Calculated properties

## Ag2TiCl6 (R-3), on the lattice of Ag2ZrCl6
rev-vdW-DF2 results
bulk modulus B: 14 GPa

## MgZr3As (Pm-3m)
r2SCAN meta-GGA results
bulk modulus B: 91 GPa